First-principles data

monoclinic Na2LiPaSe4 [P2/m] by r²SCAN+rVV10 -> average net Bader charge per Na atom 0.86 e, average net Bader charge per Li atom 0.90 e, average net Bader charge per Pa atom 2.17 e, average net Bader charge per Se atom -1.20 e
trigonal LiCdSbF6 [P312] by DFT (r2SCAN) -> average net Bader charge per Li atom 0.92 e, average net Bader charge per Cd atom 1.50 e, average net Bader charge per Sb atom 2.30 e, average net Bader charge per F atom -0.79 e
tetragonal Ba2Cu3GaSn4 [P-4m2] by DFT (r2SCAN) -> average net Bader charge per Ba atom 1.23 e, average net Bader charge per Cu atom -0.35 e, average net Bader charge per Ga atom -0.15 e, average net Bader charge per Sn atom -0.31 e
hexagonal SrAu4Zn6 [P-6m2] by DFT (r2SCAN) -> average net Bader charge per Sr atom 1.45 e, average net Bader charge per Au atom -0.96 e, average net Bader charge per Zn atom 0.40 e
ScIrPtAl [F-43m] by DFT (r2SCAN) -> average net Bader charge per Sc atom 1.64 e, average net Bader charge per Ir atom -1.91 e, average net Bader charge per Pt atom -1.72 e, average net Bader charge per Al atom 1.99 e
tetragonal Fe2ZnGa [P4/mmm] by DFT (r2SCAN) -> average net Bader charge per Fe atom 0.11 e, average net Bader charge per Zn atom -0.08 e, average net Bader charge per Ga atom -0.13 e
tetragonal Fr2SrF4 [I4/mmm] by DFT (r2SCAN) -> average net Bader charge per Fr atom 0.92 e, average net Bader charge per Sr atom 1.69 e, average net Bader charge per F atom -0.88 e
orthorhombic BaLaCuSe3 [Pnma] by r²SCAN+rVV10 -> average net Bader charge per Ba atom 1.45 e, average net Bader charge per La atom 1.82 e, average net Bader charge per Cu atom 0.30 e, average net Bader charge per Se atom -1.19 e
monoclinic La4RhIrSe2 [P2/m] by r²SCAN+rVV10 -> average net Bader charge per La atom 1.54 e, average net Bader charge per Rh atom -1.65 e, average net Bader charge per Ir atom -1.81 e, average net Bader charge per Se atom -1.34 e
orthorhombic Ba2In2O5 [Pmm2] by DFT (r2SCAN) -> average net Bader charge per Ba atom 1.56 e, average net Bader charge per In atom 1.83 e, average net Bader charge per O atom -1.36 e
trigonal Ac2PH2Cl [P-3m1] by DFT (r2SCAN) -> average net Bader charge per Ac atom 1.98 e, average net Bader charge per P atom -1.77 e, average net Bader charge per H atom -0.68 e, average net Bader charge per Cl atom -0.83 e
rhombohedral Zr2BiAs [R-3m] by DFT (r2SCAN) -> average net Bader charge per Zr atom 1.53 e, average net Bader charge per Bi atom -1.23 e, average net Bader charge per As atom -1.83 e
monoclinic CaSbO2I [P21/m] by DFT (r2SCAN) -> average net Bader charge per Ca atom 1.59 e, average net Bader charge per Sb atom 1.87 e, average net Bader charge per O atom -1.36 e, average net Bader charge per I atom -0.74 e
monoclinic AgAuSe [C2/m] by DFT (r2SCAN) -> average net Bader charge per Ag atom 0.32 e, average net Bader charge per Au atom -0.04 e, average net Bader charge per Se atom -0.28 e
tetragonal Ta5Ga3 [I4/mcm] by DFT (r2SCAN) -> average net Bader charge per Ta atom 0.59 e, average net Bader charge per Ga atom -0.98 e
trigonal K3CaMg2F9 [P-3m1] by DFT (r2SCAN) -> average net Bader charge per K atom 0.89 e, average net Bader charge per Ca atom 1.65 e, average net Bader charge per Mg atom 1.79 e, average net Bader charge per F atom -0.88 e
monoclinic CeZnB5O10 [P21/c] by r²SCAN+U -> average net Bader charge per Ce atom 2.27 e, average net Bader charge per Zn atom 1.43 e, average net Bader charge per B atom 2.43 e, average net Bader charge per O atom -1.59 e
tetragonal LaZnPO [P4/nmm] by DFT (r2SCAN) -> average net Bader charge per La atom 2.03 e, average net Bader charge per Zn atom 0.60 e, average net Bader charge per P atom -1.29 e, average net Bader charge per O atom -1.34 e
cubic Ag7PS6 [P213] by DFT (r2SCAN) -> average net Bader charge per Ag atom 0.40 e, average net Bader charge per P atom 1.43 e, average net Bader charge per S atom -0.71 e
SrAg11Zn [C2/m] by DFT (r2SCAN) -> average net Bader charge per Sr atom 1.44 e, average net Bader charge per Ag atom -0.15 e, average net Bader charge per Zn atom 0.24 e
orthorhombic CaCuSn3 [Cmmm] by DFT (r2SCAN) -> average net Bader charge per Ca atom 1.40 e, average net Bader charge per Cu atom -0.42 e, average net Bader charge per Sn atom -0.33 e
monoclinic Pd3PtAg2 [P21/m] by DFT (r2SCAN) -> average net Bader charge per Pd atom -0.03 e, average net Bader charge per Pt atom -0.26 e, average net Bader charge per Ag atom 0.18 e
monoclinic Cu2WO5 [C2/m] by DFT (r2SCAN) -> average net Bader charge per Cu atom 1.25 e, average net Bader charge per W atom 2.93 e, average net Bader charge per O atom -1.09 e
tetragonal Ba2Pd3AuSb4 [P-4m2] by r²SCAN+rVV10 -> average net Bader charge per Ba atom 1.29 e, average net Bader charge per Pd atom -0.61 e, average net Bader charge per Au atom -0.67 e, average net Bader charge per Sb atom -0.02 e
K2PdPo2 [Immm] by r²SCAN+rVV10 -> average net Bader charge per K atom 0.77 e, average net Bader charge per Pd atom -0.34 e, average net Bader charge per Po atom -0.60 e
monoclinic KGaPu2Cl8 [P2/m] by r²SCAN+U -> average net Bader charge per K atom 0.87 e, average net Bader charge per Ga atom 0.78 e, average net Bader charge per Pu atom 2.08 e, average net Bader charge per Cl atom -0.73 e
monoclinic Na2BaThF8 [C2] by DFT (r2SCAN) -> average net Bader charge per Na atom 0.91 e, average net Bader charge per Ba atom 1.73 e, average net Bader charge per Th atom 3.02 e, average net Bader charge per F atom -0.82 e
monoclinic Al3BN4 [Cm] by DFT (r2SCAN) -> average net Bader charge per Al atom 2.49 e, average net Bader charge per B atom 2.13 e, average net Bader charge per N atom -2.40 e
monoclinic C6H10CoO6 [C2/c] by r²SCAN+U+rVV10 -> average net Bader charge per Co atom 1.49 e, average net Bader charge per H atom 0.18 e, average net Bader charge per C atom 0.70 e, average net Bader charge per O atom -1.25 e
orthorhombic Ce3CrN6 [Cmc21] by DFT (r2SCAN) -> average net Bader charge per Ce atom 2.12 e, average net Bader charge per Cr atom 1.78 e, average net Bader charge per N atom -1.36 e
tetragonal Hf3RuPd2 [P4/mmm] by DFT (r2SCAN) -> average net Bader charge per Hf atom 1.55 e, average net Bader charge per Ru atom -1.65 e, average net Bader charge per Pd atom -1.50 e
tetragonal ScZrCr4 [I-4m2] by DFT (r2SCAN) -> average net Bader charge per Sc atom 1.41 e, average net Bader charge per Zr atom 1.00 e, average net Bader charge per Cr atom -0.60 e